Computed values

Crystal; Space group; System; Functional; Remark; Result
BiSbTe3; P2/m; Y on Sb's site, an ordered alloy, in the growth that favours it most, with chemical potentials relative to the elements of -4.07 eV for Y and -0.18 eV for Sb; r2SCAN+rVV10 with HSE06 band edges; "an unsure finite-size correction; not checked against measurements"; "formation energy E_f of the defect with charge 0 for a Fermi level at the top of the valence band 0.23 eV; defect formation energy at mid-gap 0.23 eV"
rhombohedral Bi2Se3; R-3m, no. 166; Li interstitial defect, at the chemical-potential limit giving the lowest formation energy, Δμ(Li) = -1.84 eV (elemental reference); r2SCAN+rVV10 with HSE06 band edges + a hydrogenic model with r2SCAN's band mass; "a lower state may be missing; not checked against measurements"; formation energy E_f of the defect with charge 0 for a Fermi level at the top of the valence band 0.36 eV
ordered GeSe0.25S0.75; P-1, no. 2; Br incorporated on the Se sublattice, chemically ordered alloy, growth conditions giving the lowest formation energy, Δμ(Br) = -1.08 eV, Δμ(Se) = -0.48 eV with respect to elemental Br and Se; r2SCAN+rVV10 with HSE06 band edges; not checked against measurements; "formation energy E_f of the defect with charge +1 for a Fermi level at the top of the valence band 0.22 eV; formation energy E_f of the defect with charge 0 for a Fermi level at the top of the valence band 1.80 eV; defect formation energy at mid-gap 1.03 eV"
A-type La2O3; -; Cu incorporated on the La sublattice, under the most favourable growth conditions for the dopant, Δμ_Cu = -0.62 eV and Δμ_La = -7.53 eV relative to the elemental phases; r2SCAN with HSE06 band edges; not checked against measurements; "formation energy E_f of the defect with charge +3 for a Fermi level at the top of the valence band -1.28 eV; formation energy E_f of the defect with charge +2 for a Fermi level at the top of the valence band -0.49 eV; formation energy E_f of the defect with charge +1 for a Fermi level at the top of the valence band 1.05 eV; formation energy E_f of the defect with charge 0 for a Fermi level at the top of the valence band 1.74 eV; formation energy E_f of the defect with charge -1 for a Fermi level at the top of the valence band 3.62 eV; formation energy E_f of the defect with charge -2 for a Fermi level at the top of the valence band 6.07 eV"